amorphous InGaZnO4 (cooled at 270 K/ps), In atom (bonded to 6 O at 2.12 to 2.46 Å), defect-free, quenched sample 6 by r2SCAN with semicore states (remark: such values missed their lab check, which had only other elements; a learned potential made the glass) → quadrupole coupling C_Q of ¹¹⁵In 249 MHz
amorphous InGaZnO_x (In/Ga/Zn molar ratio 3/2/1), In atom (bonded to 6 O; 2.70 Å from the defect) at an O vacancy holding two H (charge +2; as one H on metal and a hydroxyl; the missing O was bonded to 2 In, 1 Ga and 1 Zn; nearest metals Ga at 1.9 Å, Zn at 2.4 Å, In at 2.7 Å, In at 3.0 Å and In at 3.7 Å) by LAK on r2SCAN geometries (remark: such values missed their lab check, which had only other elements; a learned potential made the glass; the sign means little, as η is near 1) → quadrupole coupling C_Q of ¹¹⁵In -243 MHz
amorphous InGaZnO_x (In/Ga/Zn molar ratio 1/1/2), In atom (bonded to 5 O; 3.02 Å from the defect) at interstitial H (charge -1; as a hydroxyl; nearest metals Ga at 2.5 Å, In at 2.7 Å, Ga at 2.8 Å, In at 3.0 Å and Zn at 3.1 Å) by LAK on r2SCAN geometries (remark: such values missed their lab check, which had only other elements; a learned potential made the glass; the structure isn't a minimum in HSE06; metals trap two of the electrons, and in HSE06 such forms are almost never as stable as charge +1; includes a lasting rearrangement of the glass) → quadrupole coupling C_Q of ¹¹⁵In 178 MHz
amorphous In-Ga-Zn oxide (In:Ga:Zn = 2:1:1), In atom (bonded to 6 O; to 5 O without the defect; 3.82 Å from the defect) at an O vacancy holding one H (charge -1; as H on metal; the missing O was bonded to 1 In, 1 Ga and 1 Zn; nearest metals Zn at 1.9 Å, In at 2.2 Å, Ga at 2.4 Å, Ga at 3.0 Å and Ga at 3.4 Å) by r²SCAN (remark: such values missed their lab check, which had only other elements; a learned potential made the glass; metals trap two of the electrons, and in HSE06 such forms are almost never as stable as charge +1; includes a lasting rearrangement of the glass) → quadrupole coupling C_Q of ¹¹⁵In 258 MHz, field-gradient asymmetry η 0.49
amorphous In2O3, In atom (bonded to 6 O; to 5 O without the defect; 3.14 Å from the defect) at an O vacancy (charge +2; the missing O was bonded to 4 In; nearest metals In at 1.9 Å, In at 2.3 Å, In at 2.6 Å, In at 2.8 Å and In at 3.0 Å) by LAK on r2SCAN geometries (remark: such values missed their lab check, which had only other elements; a learned potential made the glass) → quadrupole coupling C_Q of ¹¹⁵In -209 MHz
amorphous InGaZnO_x (In/Ga/Zn molar ratio 5/1/6), In atom (bonded to 6 O; to 5 O without the defect; 2.95 Å from the defect) at interstitial H (charge -1; as a hydroxyl; nearest metals Zn at 2.3 Å, In at 2.6 Å, In at 2.8 Å, Zn at 2.9 Å and In at 2.9 Å) by LAK on r2SCAN geometries (remark: such values missed their lab check, which had only other elements; a learned potential made the glass; it may ionize in a larger cell; metals trap two of the electrons, and in HSE06 such forms are almost never as stable as charge +1) → quadrupole coupling C_Q of ¹¹⁵In -186 MHz
amorphous In-Ga-Zn oxide (In:Ga:Zn = 3:1:2), In atom (bonded to 6 O; to 5 O without the defect; 3.42 Å from the defect) at an O vacancy holding one H (charge +1; as H on metal; the missing O was bonded to 4 In; nearest metals In at 2.0 Å, In at 2.3 Å, In at 2.4 Å, In at 2.4 Å and In at 3.4 Å) by LAK on r2SCAN geometries (remark: such values missed their lab check, which had only other elements; a learned potential made the glass; the structure isn't a minimum in HSE06; includes a lasting rearrangement of the glass; the sign means little, as η is near 1) → quadrupole coupling C_Q of ¹¹⁵In -215 MHz
amorphous ternary oxide containing indium and zinc in a mole ratio of 1 to 3, In atom (bonded to 5 O; 3.92 Å from the defect) at interstitial H (charge -1; as H on metal; nearest metals Zn at 1.6 Å, Zn at 1.7 Å, In at 2.7 Å, Zn at 2.7 Å and In at 2.8 Å) by r²SCAN (remark: such values missed their lab check, which had only other elements; a learned potential made the glass; usually not the lowest form at this charge) → quadrupole coupling C_Q of ¹¹⁵In 260 MHz, field-gradient asymmetry η 0.12
amorphous ternary oxide containing indium and gallium in a mole ratio of 1 to 1, In atom (bonded to 6 O; to 5 O without the defect; 2.70 Å from the defect) at interstitial H (charge +1; as a hydroxyl; nearest metals In at 2.7 Å, Ga at 2.7 Å, In at 2.7 Å, Ga at 2.8 Å and In at 2.9 Å) by HSE06 on r2SCAN geometries (remark: such values missed their lab check, which had only other elements; a learned potential made the glass; includes a lasting rearrangement of the glass) → quadrupole coupling C_Q of ¹¹⁵In -176 MHz
amorphous In-Zn oxide (In:Zn = 1:1), In atom (bonded to 5 O at 2.07 to 2.29 Å), defect-free, quenched sample 1 by r²SCAN (remark: such values missed their lab check, which had only other elements; a learned potential made the glass) → quadrupole coupling C_Q of ¹¹⁵In -229 MHz, field-gradient asymmetry η 0.31
amorphous InGaZnO_x (In/Ga/Zn molar ratio 2/1/3), In atom (with a share of the trapped electrons; neighbours O at 2.17, 2.20, 2.38 and 2.52 Å; nearest metal Zn at 2.80 Å; 1.74 Å from the defect) at an O vacancy (charge 0; the missing O was bonded to 1 In, 1 Ga and 2 Zn; nearest metals Zn at 1.7 Å, In at 1.7 Å, Ga at 2.0 Å, Zn at 2.4 Å and Zn at 3.5 Å) by HSE06 on r2SCAN geometries (remark: such values missed their lab check, which had only other elements; a learned potential made the glass; it may ionize in a larger cell; includes a lasting rearrangement of the glass) → quadrupole coupling C_Q of ¹¹⁵In -377 MHz, field-gradient asymmetry η 0.49
amorphous InGaZnO_x (In/Ga/Zn molar ratio 2/2/1), In atom (bonded to 5 O; 3.06 Å from the defect) at interstitial H (charge -1; as a hydroxyl; nearest metals Zn at 2.4 Å, In at 2.7 Å, In at 2.8 Å, Ga at 2.9 Å and In at 3.1 Å) by LAK on r2SCAN geometries (remark: such values missed their lab check, which had only other elements; a learned potential made the glass; metals trap two of the electrons, and in HSE06 such forms are almost never as stable as charge +1; the sign means little, as η is near 1) → quadrupole coupling C_Q of ¹¹⁵In 247 MHz
amorphous InGaZnO_x (In/Ga/Zn molar ratio 10/1/1), In atom (bonded to 5 O; 2.88 Å from the defect) at interstitial H (charge +1; as a hydroxyl; nearest metals In at 2.5 Å, In at 2.6 Å, In at 2.7 Å, In at 2.9 Å and In at 3.1 Å) by LAK on r2SCAN geometries (remark: such values missed their lab check, which had only other elements; a learned potential made the glass; includes a lasting rearrangement of the glass; the sign means little, as η is near 1) → quadrupole coupling C_Q of ¹¹⁵In 131 MHz
amorphous ternary oxide containing indium and gallium in a mole ratio of 1 to 2, In atom (bonded to 6 O; 2.70 Å from the defect) at an O vacancy holding two H (charge +2; as one H on metal and a hydroxyl; the missing O was bonded to 1 In and 2 Ga; nearest metals Ga at 1.8 Å, In at 2.1 Å, Ga at 2.2 Å, In at 3.3 Å and Ga at 3.6 Å) by LAK on r2SCAN geometries (remark: such values missed their lab check, which had only other elements; a learned potential made the glass; the structure isn't a minimum in HSE06) → quadrupole coupling C_Q of ¹¹⁵In -157 MHz
amorphous InGaZnO_x (In/Ga/Zn molar ratio 4/2/3), In atom (bonded to 5 O; 3.91 Å from the defect) at interstitial H (charge -1; as H on metal; nearest metals In at 1.8 Å, Ga at 2.3 Å, Ga at 2.7 Å, Zn at 2.8 Å and Zn at 3.0 Å) by HSE06 on r2SCAN geometries (remark: such values missed their lab check, which had only other elements; a learned potential made the glass; usually not the lowest form at this charge) → quadrupole coupling C_Q of ¹¹⁵In -136 MHz
amorphous InGaZnO_x (In/Ga/Zn molar ratio 1/1/4), In atom (bonded to 6 O; to 5 O without the defect; 2.63 Å from the defect) at an O vacancy holding two H (charge +2; as one H on metal and a hydroxyl; the missing O was bonded to 2 Ga and 1 Zn; nearest metals Ga at 1.8 Å, Zn at 1.9 Å, Ga at 2.0 Å, Ga at 3.2 Å and Ga at 3.4 Å) by LAK on r2SCAN geometries (remark: such values missed their lab check, which had only other elements; a learned potential made the glass; the sign means little, as η is near 1) → quadrupole coupling C_Q of ¹¹⁵In -160 MHz
amorphous ternary oxide containing indium and zinc in a mole ratio of 5 to 1, In atom (neighbours O at 2.10, 2.10, 2.15 and 2.19 Å; H at 1.87 Å; nearest metal Zn at 2.92 Å; 1.87 Å from the defect) at interstitial H (charge -1; as H on metal; nearest metals In at 1.9 Å, In at 2.0 Å, In at 2.2 Å, In at 3.2 Å and Zn at 3.3 Å) by HSE06 on r2SCAN geometries (remark: such values missed their lab check, which had only other elements; a learned potential made the glass; usually not the lowest form at this charge; the sign means little, as η is near 1) → quadrupole coupling C_Q of ¹¹⁵In 176 MHz, field-gradient asymmetry η 0.96
amorphous InGaZnO_x (In/Ga/Zn molar ratio 4/1/1), In atom (bonded to 6 O; 3.41 Å from the defect) at interstitial H (charge -1; as H on metal; nearest metals Zn at 1.7 Å, In at 2.3 Å, In at 2.4 Å, In at 2.5 Å and In at 3.0 Å) by r²SCAN (remark: such values missed their lab check, which had only other elements; a learned potential made the glass; usually not the lowest form at this charge; includes a lasting rearrangement of the glass) → quadrupole coupling C_Q of ¹¹⁵In 220 MHz, field-gradient asymmetry η 0.46
amorphous InGaZnO_x (In/Ga/Zn molar ratio 3/1/1), In atom (bonded to 6 O; 3.83 Å from the defect) at interstitial H (charge -1; as a hydroxyl; nearest metals In at 2.7 Å, In at 2.7 Å, In at 2.9 Å, In at 3.0 Å and Ga at 3.0 Å) by LAK on r2SCAN geometries (remark: such values missed their lab check, which had only other elements; a learned potential made the glass; metals trap two of the electrons, and in HSE06 such forms are almost never as stable as charge +1) → quadrupole coupling C_Q of ¹¹⁵In -266 MHz
amorphous ternary oxide containing indium and gallium in a mole ratio of 2 to 1, In atom (bonded to 6 O; 2.92 Å from the defect) at interstitial H (charge -1; as H on metal; nearest metals Ga at 1.5 Å, Ga at 2.6 Å, Ga at 2.9 Å, In at 2.9 Å and In at 3.3 Å) by HSE06 on r2SCAN geometries (remark: such values missed their lab check, which had only other elements; a learned potential made the glass; usually not the lowest form at this charge; includes a lasting rearrangement of the glass) → quadrupole coupling C_Q of ¹¹⁵In -322 MHz
amorphous InGaZnO_x (In/Ga/Zn molar ratio 2/1/2), In atom (bonded to 6 O at 2.14 to 2.37 Å), no defects, quench #4 by r2SCAN with semicore states (remark: such values missed their lab check, which had only other elements; a learned potential made the glass) → quadrupole coupling C_Q of ¹¹⁵In 172 MHz